Simulation summary

DFT-r2SCAN gives magnesium replacing sodium in HfAg3NaS4 in No. 215 (1 in 4) an energy of substitution of 1.91 eV.
PET-MAD-S 1.6 (machine-learned potential) gives Ba5As2P in No. 40 (remark: doubtful: the cell and its end members may not have kept one structure) an alloy formation enthalpy from the P63/mcm parent compounds Ba5As3 and Ba5P3 of 2.081 meV atom⁻¹.